[DFT (PBEsol)] CrFe3Ir4 (100) surface (I4/mmm), 5.6 Å slab (remark: doubtful): mean nearest-neighbor separation = 2.552 Å, height difference between the highest and lowest nuclei in the film = 3.664 Å, closest atom–atom distance = 2.536 Å